First-principles data

Li3CeBi2 [P-3m1] by r2SCAN+rVV10 -> crystal elongation from the Wulff construction 1, flatness of the crystal's equilibrium form 1.19, area fraction of the dominant facet family in the Wulff shape 72 %, area-weighted mean surface energy from the Wulff construction 0.63 J/m², E_f of a 5 nm nanoparticle -0.699 eV/atom, sphericity Ψ of the equilibrium particle shape 0.86
τ-boride V2Co21B6 by r2SCAN -> crystal elongation from the Wulff construction 1, flatness of the crystal's equilibrium form 1, area-weighted mean surface energy from the Wulff construction 2.78 J/m², E_f of a 5 nm nanoparticle 0.036 eV/atom, sphericity Ψ of the equilibrium particle shape 0.98
Zr2Ir [I4/mcm] by r2SCAN -> crystal elongation from the Wulff construction 1.06, flatness of the crystal's equilibrium form 1, area fraction of the dominant facet family in the Wulff shape 35 %, area-weighted mean surface energy from the Wulff construction 1.909 J/m², E_f of a 5 nm nanoparticle -0.432 eV/atom, sphericity Ψ of the equilibrium particle shape 0.97
Y4TiN4 [I4/m] by r2SCAN -> crystal elongation from the Wulff construction 1, flatness of the crystal's equilibrium form 1.07, area fraction of the dominant facet family in the Wulff shape 58 %, area-weighted mean surface energy from the Wulff construction 1.13 J/m², E_f of a 5 nm nanoparticle -1.480 eV/atom, sphericity Ψ of the equilibrium particle shape 0.87
Cu3Nb2O8 [P-1] by r2SCAN -> crystal elongation from the Wulff construction 1.14, flatness of the crystal's equilibrium form 1.34, area fraction of the dominant facet family in the Wulff shape 13 %, area-weighted mean surface energy from the Wulff construction 0.88 J/m², E_f of a 5 nm nanoparticle -1.800 eV/atom, sphericity Ψ of the equilibrium particle shape 0.91
Ti2Nb2C3 [C2/m] by r2SCAN -> crystal elongation from the Wulff construction 1.07, flatness of the crystal's equilibrium form 1.05, area fraction of the dominant facet family in the Wulff shape 63 %, area-weighted mean surface energy from the Wulff construction 2.126 J/m², E_f of a 5 nm nanoparticle -0.584 eV/atom, sphericity Ψ of the equilibrium particle shape 0.83
InVO4 [Cmcm] by r2SCAN -> crystal elongation from the Wulff construction 1.3, flatness of the crystal's equilibrium form 1.27, area fraction of the dominant facet family in the Wulff shape 31 %, area-weighted mean surface energy from the Wulff construction 0.838 J/m², E_f of a 5 nm nanoparticle -2.187 eV/atom, sphericity Ψ of the equilibrium particle shape 0.91
ScPdIn2 [I4/mmm] by r2SCAN -> crystal elongation from the Wulff construction 1, flatness of the crystal's equilibrium form 1.123, area-weighted mean surface energy from the Wulff construction 1.00 J/m², E_f of a 5 nm nanoparticle -0.459 eV/atom, sphericity Ψ of the equilibrium particle shape 0.95
CaMnSi2O6 [C2/c] by r2SCAN+U -> crystal elongation from the Wulff construction 1.19, flatness of the crystal's equilibrium form 1.157, area fraction of the dominant facet family in the Wulff shape 54 %, area-weighted mean surface energy from the Wulff construction 0.95 J/m², E_f of a 5 nm nanoparticle -2.948 eV/atom, sphericity Ψ of the equilibrium particle shape 0.88
spinel CuRh2S4 by r2SCAN+rVV10 -> crystal elongation from the Wulff construction 1, flatness of the crystal's equilibrium form 1, area-weighted mean surface energy from the Wulff construction 1.147 J/m², E_f of a 5 nm nanoparticle -0.434 eV/atom, sphericity Ψ of the equilibrium particle shape 0.97
Li5Ba2Cd12 [R-3m] by r2SCAN+rVV10 -> crystal elongation from the Wulff construction 1, flatness of the crystal's equilibrium form 1.02, area fraction of the dominant facet family in the Wulff shape 21 %, area-weighted mean surface energy from the Wulff construction 0.77 J/m², E_f of a 5 nm nanoparticle -0.124 eV/atom, sphericity Ψ of the equilibrium particle shape 0.98
Hf3TlC2 [P6_3/mmc] by r2SCAN+rVV10 -> crystal elongation from the Wulff construction 1, flatness of the crystal's equilibrium form 1.05, area fraction of the dominant facet family in the Wulff shape 39 %, area-weighted mean surface energy from the Wulff construction 2.32 J/m², E_f of a 5 nm nanoparticle -0.603 eV/atom, sphericity Ψ of the equilibrium particle shape 0.91
Ti4SiC2 [Cmcm] by r2SCAN -> crystal elongation from the Wulff construction 1.1, flatness of the crystal's equilibrium form 1.02, area fraction of the dominant facet family in the Wulff shape 52 %, area-weighted mean surface energy from the Wulff construction 2.174 J/m², E_f of a 5 nm nanoparticle -0.646 eV/atom, sphericity Ψ of the equilibrium particle shape 0.89
NaTaN2 [R-3m] by r2SCAN+rVV10 -> crystal elongation from the Wulff construction 1, flatness of the crystal's equilibrium form 1.053, area fraction of the dominant facet family in the Wulff shape 85 %, area-weighted mean surface energy from the Wulff construction 1.16 J/m², E_f of a 5 nm nanoparticle -1.041 eV/atom, sphericity Ψ of the equilibrium particle shape 0.84
Ga4Bi3As [I-42m] by r2SCAN+rVV10 -> crystal elongation from the Wulff construction 1, flatness of the crystal's equilibrium form 1, area fraction of the dominant facet family in the Wulff shape 64 %, area-weighted mean surface energy from the Wulff construction 0.571 J/m², E_f of a 5 nm nanoparticle 0.056 eV/atom, sphericity Ψ of the equilibrium particle shape 0.91
pyrochlore La2Hf2O7 [Fd-3m] by r2SCAN -> crystal elongation from the Wulff construction 1, flatness of the crystal's equilibrium form 1, area fraction of the dominant facet family in the Wulff shape 100 %, area-weighted mean surface energy from the Wulff construction 1.332 J/m², E_f of a 5 nm nanoparticle -3.695 eV/atom, sphericity Ψ of the equilibrium particle shape 0.93
Sc2PCl2 [P-3m1] by r2SCAN+rVV10 -> crystal elongation from the Wulff construction 1, flatness of the crystal's equilibrium form 5.931, area fraction of the dominant facet family in the Wulff shape 73 %, area-weighted mean surface energy from the Wulff construction 0.28 J/m², E_f of a 5 nm nanoparticle -2.082 eV/atom, sphericity Ψ of the equilibrium particle shape 0.57
Ba3In2 [C2/c] by r2SCAN+rVV10 -> crystal elongation from the Wulff construction 1.08, flatness of the crystal's equilibrium form 1.053, area fraction of the dominant facet family in the Wulff shape 33 %, area-weighted mean surface energy from the Wulff construction 0.55 J/m², E_f of a 5 nm nanoparticle -0.327 eV/atom, sphericity Ψ of the equilibrium particle shape 0.93
TaNi5Cu2 [I4/mmm] by r2SCAN -> crystal elongation from the Wulff construction 1, flatness of the crystal's equilibrium form 1.22, area-weighted mean surface energy from the Wulff construction 2.251 J/m², E_f of a 5 nm nanoparticle 0.058 eV/atom, sphericity Ψ of the equilibrium particle shape 0.93
LiGdCuTe4 [P4/nmm] by r2SCAN+rVV10 -> crystal elongation from the Wulff construction 1, flatness of the crystal's equilibrium form 2.83, area fraction of the dominant facet family in the Wulff shape 59 %, area-weighted mean surface energy from the Wulff construction 0.32 J/m², E_f of a 5 nm nanoparticle -0.762 eV/atom
AgCd2AlSe4 [I-42m] by r2SCAN+rVV10 -> crystal elongation from the Wulff construction 1.02, flatness of the crystal's equilibrium form 1, area fraction of the dominant facet family in the Wulff shape 35 %, area-weighted mean surface energy from the Wulff construction 0.52 J/m², E_f of a 5 nm nanoparticle -0.612 eV/atom, sphericity Ψ of the equilibrium particle shape 0.94
Sc3Ir2In3 [P-62m] by r2SCAN -> crystal elongation from the Wulff construction 1, flatness of the crystal's equilibrium form 1.049, area fraction of the dominant facet family in the Wulff shape 54 %, area-weighted mean surface energy from the Wulff construction 1.28 J/m², E_f of a 5 nm nanoparticle -0.555 eV/atom, sphericity Ψ of the equilibrium particle shape 0.95
Mn2As [P4/nmm] by r2SCAN -> crystal elongation from the Wulff construction 1, flatness of the crystal's equilibrium form 1.155, area-weighted mean surface energy from the Wulff construction 0.86 J/m², E_f of a 5 nm nanoparticle -0.251 eV/atom
ScTi2PtN [I4/mcm] by r2SCAN -> crystal elongation from the Wulff construction 1, flatness of the crystal's equilibrium form 1.01, area fraction of the dominant facet family in the Wulff shape 28 %, area-weighted mean surface energy from the Wulff construction 2.24 J/m², E_f of a 5 nm nanoparticle -1.185 eV/atom, sphericity Ψ of the equilibrium particle shape 0.95
MgRh6SiP3 [P-6m2] by r2SCAN+rVV10 -> crystal elongation from the Wulff construction 1, flatness of the crystal's equilibrium form 1.149, area fraction of the dominant facet family in the Wulff shape 45 %, area-weighted mean surface energy from the Wulff construction 1.91 J/m², E_f of a 5 nm nanoparticle -0.650 eV/atom, sphericity Ψ of the equilibrium particle shape 0.96
Ba7Sb3O2 [I4/mmm] by r2SCAN -> crystal elongation from the Wulff construction 1, flatness of the crystal's equilibrium form 1.15, area fraction of the dominant facet family in the Wulff shape 27 %, area-weighted mean surface energy from the Wulff construction 0.42 J/m², E_f of a 5 nm nanoparticle -1.655 eV/atom, sphericity Ψ of the equilibrium particle shape 0.93
Sc4Ga2N [I4/mmm] by r2SCAN+rVV10 (remark: with most of the surface rearranged) -> crystal elongation from the Wulff construction 1, flatness of the crystal's equilibrium form 1.52, area fraction of the dominant facet family in the Wulff shape 35 %, area-weighted mean surface energy from the Wulff construction 1.40 J/m², E_f of a 5 nm nanoparticle -0.815 eV/atom, sphericity Ψ of the equilibrium particle shape 0.91
MnSc2Se4 [Fd-3m] by r2SCAN (remark: with most of the surface rearranged) -> crystal elongation from the Wulff construction 1, flatness of the crystal's equilibrium form 1, area fraction of the dominant facet family in the Wulff shape 44 %, area-weighted mean surface energy from the Wulff construction 0.609 J/m², E_f of a 5 nm nanoparticle -1.561 eV/atom, sphericity Ψ of the equilibrium particle shape 0.94
TaAs [I4_1md] by r2SCAN (remark: with most of the surface rearranged) -> crystal elongation from the Wulff construction 1, flatness of the crystal's equilibrium form 1.02, area-weighted mean surface energy from the Wulff construction 1.963 J/m², E_f of a 5 nm nanoparticle -0.367 eV/atom, sphericity Ψ of the equilibrium particle shape 0.95
Bi12CoO20 [I23] by r2SCAN -> crystal elongation from the Wulff construction 1, flatness of the crystal's equilibrium form 1, area-weighted mean surface energy from the Wulff construction 0.556 J/m², E_f of a 5 nm nanoparticle -1.202 eV/atom, sphericity Ψ of the equilibrium particle shape 0.97
stannite CuZn2GaSe4 [I-42m] by r2SCAN+rVV10 -> crystal elongation from the Wulff construction 1.04, flatness of the crystal's equilibrium form 1, area fraction of the dominant facet family in the Wulff shape 57 %, area-weighted mean surface energy from the Wulff construction 0.59 J/m², E_f of a 5 nm nanoparticle -0.585 eV/atom, sphericity Ψ of the equilibrium particle shape 0.92
TiO [P-62m] by r2SCAN -> crystal elongation from the Wulff construction 1, flatness of the crystal's equilibrium form 1.158, area fraction of the dominant facet family in the Wulff shape 57 %, area-weighted mean surface energy from the Wulff construction 1.79 J/m², E_f of a 5 nm nanoparticle -2.656 eV/atom, sphericity Ψ of the equilibrium particle shape 0.93